Computed values

Calculations on random substitution of iridium by arsenic in Ir (Fm-3m, no. 225) (12.0 per 100 lattice sites) with DFT-PBEsol yield a typical distance from As to the nearest As of 3.02 Å, a typical distance from As to the nearest Ir of 2.56 Å and a typical distance from Ir to the nearest Ir of 2.68 Å.